First-principles data

When MoVS2Te2 (P-6m2) is calculated with DFT (r2SCAN), the electronic density of states near the Fermi level (within about 0.4 eV) is 0.358 states/eV per atom, the spin polarization near the Fermi level is -40.44 % and the maximum local spin moment is 0.908 μB.

When a neutral vacant tungsten site (next to 2 Ge and 8 Si) in W3Ge2Si4 (Fmm2) (cell size N_atoms = 27) is calculated with TPSS, the electronic density of states near the Fermi level (within about 0.4 eV) is 0.190 states/eV per atom.

We ran DFT (PBE) on nitrogen substituting for carbon in Nb2SC MAX phase (site fraction 1/8) and found that its electronic density of states near the Fermi level (within about 0.4 eV) is 0.462 states/eV per atom.

We ran DFT (PBEsol) on neutral arsenic on the indium site in BiInAsSb (R3m) (cell size N_atoms = 28) and found that its electronic density of states near the Fermi level (within about 0.4 eV) is 0.527 states/eV per atom.

In experiments on W (Im-3m), the shear modulus is 161 GPa (approximate value), the Young's modulus is 415 GPa (293 K), the C11 is 522.39 GPa (cubic, single crystal, 297 K), the C12 is 198 GPa (bcc) and the C44 is 151 GPa (bcc, single crystal, 298 K). We ran DFT (r2SCAN) on bcc W and found that its electronic density of states near the Fermi level (within about 0.4 eV) is 0.429 states/eV per atom, its G_Hill is 171.8 GPa, its E_Hill is 437.5 GPa, its C11 is 568.5 GPa, its C12 is 198.2 GPa and its C44 is 163.5 GPa.

When tungsten substituting for antimony in Cu3SbSe4 (I-42m) (site fraction 1/4) is calculated with DFT (r2SCAN), the electronic density of states near the Fermi level (within about 0.4 eV) is 0.289 states/eV per atom.

We ran DFT (PBE) on TiZrGeSi3 (C222) and found that its electronic density of states near the Fermi level (within about 0.4 eV) is 0.347 states/eV per atom.

We ran LAK on O substituting for N (next to 6 Zr) in Zr2NbN3 (P-3m1) (1 in 12) and found that its electronic density of states near the Fermi level (within about 0.4 eV) is 0.364 states/eV per atom.

When Hf substituting for Sr in SrAg2 (Imma) (1 in 8) is calculated with optB88-vdW, the electronic density of states near the Fermi level (within about 0.4 eV) is 0.519 states/eV per atom.

When a neutral fluorine interstitial in ZnSiSb2 (R3m) (cell size N_atoms = 28) is calculated with DFT (r2SCAN), the electronic density of states near the Fermi level (within about 0.4 eV) is 0.175 states/eV per atom.

We ran DFT (r2SCAN) on boron substituting for carbon in Si3C (C2/m) (with 25% boron) and found that its electronic density of states near the Fermi level (within about 0.4 eV) is 0.101 states/eV per atom.

When Pd substituting for Ni (next to 4 Co, 4 Fe and 4 Ni) in MnFeCo3Ni3 (P4mm) (8.33% Pd) is calculated with DFT (r2SCAN), the electronic density of states near the Fermi level (within about 0.4 eV) is 0.729 states/eV per atom, the spin polarization near the Fermi level is -58.99 %, the total magnetic moment per cell is 55.07 μB and the maximum local spin moment is 3.523 μB.

We ran DFT (r2SCAN) on aluminum substituting for silicon in orthorhombic PtSi (Pnma) (with 25% aluminum) and found that its electronic density of states near the Fermi level (within about 0.4 eV) is 0.197 states/eV per atom.

We ran DFT (r2SCAN) on a neutral carbon interstitial in NiAl (R-3m) (cell size N_atoms = 32) and found that its electronic density of states near the Fermi level (within about 0.4 eV) is 0.438 states/eV per atom.

We ran PW91 on Si5C3Ge2 (Cm) and found that its electronic density of states near the Fermi level (within about 0.4 eV) is 0.198 states/eV per atom.

We ran PBE+D3(BJ) on Ru2Cl3Br3 (Pm) (remark: doubtful) and found that its electronic density of states near the Fermi level (within about 0.4 eV) is 0.576 states/eV per atom.

We ran DFT (PBEsol) on Ag substituting for Ti in HfTiC (Cmmm) (1 in 8) and found that its electronic density of states near the Fermi level (within about 0.4 eV) is 0.592 states/eV per atom.

When tin substituting for indium (next to 4 As) in In2GaAs2Sb (P3m1) (with 12.5% tin) is calculated with PBE+rVV10L, the electronic density of states near the Fermi level (within about 0.4 eV) is 0.146 states/eV per atom.

When ZnCuSn6O8 (I4mm) is calculated with r²SCAN+rVV10, the electronic density of states near the Fermi level (within about 0.4 eV) is 0.073 states/eV per atom, the spin polarization near the Fermi level is -32.82 % and the maximum local spin moment is 0.578 μB.

We ran GFN1-xTB (tight binding) on GeSi5C5Sn (P3m1) and found that its electronic density of states near the Fermi level (within about 0.4 eV) is 0.106 states/eV per atom.

We ran DFT (PBEsol) on a neutral vacant antimony site (site 2 of 2) in Ga3AlAs2Sb2 (P3m1) (cell size N_atoms = 32) and found that its electronic density of states near the Fermi level (within about 0.4 eV) is 0.108 states/eV per atom.

When cadmium substituting for lithium (10-fold site) in Li2AuAlAs2 (R3m) (with 12.5% cadmium) is calculated with DFT (r2SCAN), the electronic density of states near the Fermi level (within about 0.4 eV) is 0.147 states/eV per atom.

When TiAl2 (P21/m) is calculated with AM05, the electronic density of states near the Fermi level (within about 0.4 eV) is 0.680 states/eV per atom.

We ran r²SCAN+rVV10 on filled skutterudite LaRu4P12 and found that its electronic density of states near the Fermi level (within about 0.4 eV) is 0.217 states/eV per atom.

When HfWZr4Ti2N8 (I4/mmm) is calculated with DFT (r2SCAN), the electronic density of states near the Fermi level (within about 0.4 eV) is 0.392 states/eV per atom.

When ZrOsP (P31m) is calculated with DFT (r2SCAN) (remark: doubtful: the average over energy may be far from the value at the Fermi level itself, and can even change the other way), the electronic density of states near the Fermi level (within about 0.4 eV) is 0.442 states/eV per atom.

We ran DFT-LDA on Mo substituting for Hf in HfNbCN (R3m) (1 in 7) and found that its electronic density of states near the Fermi level (within about 0.4 eV) is 0.325 states/eV per atom.

When IrCoNi2Si4 (Pm) is calculated with DFT (PBEsol), the electronic density of states near the Fermi level (within about 0.4 eV) is 0.346 states/eV per atom.

When bismuth substituting for ruthenium in RuO2 (P42/mnm) (with 25% bismuth) is calculated with DFT (PBE), the electronic density of states near the Fermi level (within about 0.4 eV) is 0.649 states/eV per atom.

When a neutral Ga-on-Al antisite (next to 1 N) in Ga2Al2N3P (P3m1) (32-atom cell) is calculated with DFT (PBE), the electronic density of states near the Fermi level (within about 0.4 eV) is 0.059 states/eV per atom.

We ran DFT (r2SCAN) on Ti substituting for Sc in C15 ScAl2 (Fd-3m) (1 in 8) and found that its electronic density of states near the Fermi level (within about 0.4 eV) is 0.493 states/eV per atom.

We ran DFT (r2SCAN) on ordered TaSi0.5Ge0.5 (Imm2) and found that its electronic density of states near the Fermi level (within about 0.4 eV) is 0.386 states/eV per atom.